First-principles data

According to r2SCAN meta-GGA, HgGa4As4S (space group No. 160) has a compression modulus of 69 GPa.
According to r2SCAN meta-GGA, a Pm3Nb2N6(103) slab (space group No. 139) has a work function Φ of 3.21 eV.
According to r2SCAN+rVV10, a GeAsTe(100) slab (space group No. 12) has a surface energy per unit area of 0.20 J m⁻².
According to r2SCAN meta-GGA, Ta2NiB2 (space group P4/mbm) has a shear modulus of 144 GPa and a Young's modulus E of 370 GPa.
According to r2SCAN+D4, a Bi2Ge2S5(0001) slab (space group No. 164) has a VBM depth below vacuum of 5.98 eV.
At the r2SCAN with independent particles and HSE06's gap, where absorption reaches 1 per μm level, Ta2O5 (space group No. 59) (gap: HSE06, wavelength: 589, thickness: 500) (remark: by direct transitions alone, 0.95 eV above the indirect gap) shows an E(α = 1 μm⁻¹) of 4.84 eV.
At the Meep, on r2SCAN with the gap of HSE06 level, AgReF6 (space group R-3) shows an ER of the wire-grid polarizer (WGP) at 193 nm of 4.2 dB and a TM transmittance of the wire-grid polarizer at 193 nm of 75 %.
According to r2SCAN+U, Hf2MoO6 (space group No. 2) has a theoretical density of 9.06 g/cm3 and an E_hull (compound itself excluded from the hull) of 76 meV per atom.